crystal; symmetry; method; result
Y5Ga2Bi; I4/mcm; DFT-r2SCAN; "electron occupation of the 4d subshell per yttrium atom 2.0; Y 4d-band center vs. E_F (occupied states) -1.72 eV; electron occupation of the 4s subshell per gallium atom 1.2; Ga 4s-band center vs. E_F (occupied states) -6.29 eV; electron occupation of the 4p subshell per gallium atom 2.5; Ga 4p-band center vs. E_F (occupied states) -1.65 eV"
Hf4Ga3Al; Pmm2; DFT-r2SCAN; "electron occupation of the 3p subshell per aluminum atom 2.3; Al 3p-band center vs. E_F (occupied states) -2.70 eV"
Y8P3NSe4; R-3m; DFT-r2SCAN; "electron occupation of the 4d subshell per yttrium atom 1.9; Y 4d-band center vs. E_F (occupied states) -3.42 eV; electron occupation of the 3p subshell per phosphorus atom 3.9; P 3p-band center vs. E_F (occupied states) -3.41 eV; electron occupation of the 2p subshell per nitrogen atom 4.2; N 2p-band center vs. E_F (occupied states) -3.63 eV"
Ba5Ho8Mn4O21; I4/m; r2SCAN+U; "electron occupation of the 5p subshell per barium atom 5.8; normalized first moment of the occupied Ba 5p projected density of states about the VBM -12.55 eV; electron occupation of the 5d subshell per holmium atom 1.3; normalized first moment of the occupied Ho 5d projected density of states about the VBM -4.06 eV; electron occupation of the 3d subshell per manganese atom 5.2; normalized first moment of the occupied Mn 3d projected density of states about the VBM -3.01 eV"
rock-salt vanadium nitride; -; DFT-r2SCAN; "electron occupation of the 3d subshell per vanadium atom 3.4; V 3d-band center vs. E_F (occupied states) -3.22 eV; electron occupation of the 2p subshell per nitrogen atom 4.2; N 2p-band center vs. E_F (occupied states) -5.56 eV"
CaMgAg; Cmcm; DFT-r2SCAN; "electron occupation of the 4d subshell per silver atom 9.9; Ag 4d-band center vs. E_F (occupied states) -5.16 eV"
YAlGeO5; C2/c; DFT-r2SCAN; "electron occupation of the 4d subshell per yttrium atom 1.1; normalized first moment of the occupied Y 4d projected density of states about the VBM -3.17 eV; electron occupation of the 3p subshell per aluminum atom 0.7; normalized first moment of the occupied Al 3p projected density of states about the VBM -4.07 eV; electron occupation of the 4s subshell per germanium atom 0.5; normalized first moment of the occupied Ge 4s projected density of states about the VBM -7.69 eV"
VP5O15; Pc; r2SCAN+rVV10; "electron occupation of the 3d subshell per vanadium atom 2.9; normalized first moment of the occupied V 3d projected density of states about the VBM -4.03 eV; electron occupation of the 3p subshell per phosphorus atom 1.1; normalized first moment of the occupied P 3p projected density of states about the VBM -6.47 eV; electron occupation of the 2p subshell per oxygen atom 4.8; normalized first moment of the occupied O 2p projected density of states about the VBM -3.92 eV"
LiSm2FeO6; R-3; r2SCAN+U; "electron occupation of the 5d subshell per samarium atom 1.2; normalized first moment of the occupied Sm 5d projected density of states about the VBM -2.70 eV; electron occupation of the 3d subshell per iron atom 5.6; normalized first moment of the occupied Fe 3d projected density of states about the VBM -5.49 eV; electron occupation of the 2p subshell per oxygen atom 4.9; normalized first moment of the occupied O 2p projected density of states about the VBM -2.22 eV"
Nb2InB; P6_3/mmc; DFT-r2SCAN; "electron occupation of the 2p subshell per boron atom 2.4; B 2p-band center vs. E_F (occupied states) -2.90 eV"
Sc2MgNbC; P4/mmm; DFT-r2SCAN; "electron occupation of the 3d subshell per scandium atom 1.9; Sc 3d-band center vs. E_F (occupied states) -1.54 eV; electron occupation of the 4d subshell per niobium atom 4.4; Nb 4d-band center vs. E_F (occupied states) -1.66 eV; electron occupation of the 2p subshell per carbon atom 3.5; C 2p-band center vs. E_F (occupied states) -2.97 eV"
K6ZnBi5; Pmmn; r2SCAN+rVV10; "electron occupation of the 3p subshell per potassium atom 6.0; K 3p-band center vs. E_F (occupied states) -14.84 eV; electron occupation of the 3d subshell per zinc atom 10; Zn 3d-band center vs. E_F (occupied states) -7.06 eV; electron occupation of the 6s subshell per bismuth atom 1.8; Bi 6s-band center vs. E_F (occupied states) -10.27 eV"
FeNi4Pt; Cmmm; DFT-r2SCAN; "electron occupation of the 3d subshell per iron atom 6.5; Fe 3d-band center vs. E_F (occupied states) -3.81 eV; electron occupation of the 3d subshell per nickel atom 8.8; Ni 3d-band center vs. E_F (occupied states) -2.28 eV; electron occupation of the 5d subshell per platinum atom 9.0; Pt 5d-band center vs. E_F (occupied states) -4.28 eV"
NbCoGe; F-43m; DFT-r2SCAN; "electron occupation of the 4p subshell per germanium atom 3.1; normalized first moment of the occupied Ge 4p projected density of states about the VBM -2.80 eV"
LaPdAuSn2; P2_1/m; DFT-r2SCAN; "electron occupation of the 5d subshell per lanthanum atom 2.0; La 5d-band center vs. E_F (occupied states) -2.26 eV; electron occupation of the 4f subshell per lanthanum atom 0.2; La 4f-band center vs. E_F (occupied states) -1.68 eV; electron occupation of the 4d subshell per palladium atom 9.3; Pd 4d-band center vs. E_F (occupied states) -3.23 eV"
TaCoRuPt; Pmmm; DFT-r2SCAN; "electron occupation of the 5d subshell per platinum atom 8.8; Pt 5d-band center vs. E_F (occupied states) -4.36 eV"